DFT results

We ran r2SCAN meta-GGA on Ca<sub>2</sub>LuY<sub>2</sub>Co<sub>5</sub>C<sub>5</sub> in No. 131 and found that its energy above competing phases is 88 meV/atom and its states at Fermi level is 0.46 per eV per atom.
We ran r2SCAN meta-GGA on cadmium polonide (CdPo) in No. 58 and found that its energy above competing phases is 34 meV/atom.
When chromium sulfide bromide (CrSBr) in No. 164 is calculated with r²SCAN+rVV10, the energy above competing phases is 45 meV/atom.
When Co<sub>3</sub>MoN<sub>4</sub> in No. 215 is calculated with r2SCAN meta-GGA, the energy above competing phases is 85 meV/atom and the states at Fermi level is 0.07 per eV per atom.
We ran r2SCAN meta-GGA on NaNi<sub>4</sub>O<sub>8</sub> in No. 12 and found that its energy above competing phases is 24 meV/atom and its states at Fermi level is 0.33 per eV per atom.
We ran r2SCAN meta-GGA on Sc<sub>2</sub>Mn<sub>3</sub>Ru in No. 194 and found that its energy above competing phases is 6 meV/atom.
When Sb<sub>4</sub>As<sub>2</sub>Te<sub>3</sub> in No. 156 is calculated with r²SCAN+rVV10, the energy above competing phases is 59 meV/atom and the cohesive energy is 2.77 eV/atom.
We ran r²SCAN+rVV10 on Li<sub>24</sub>Zr<sub>6</sub>O<sub>19</sub>(O<sub>2</sub>)<sub>5</sub> in No. 1 and found that its energy above competing phases is 36 meV/atom.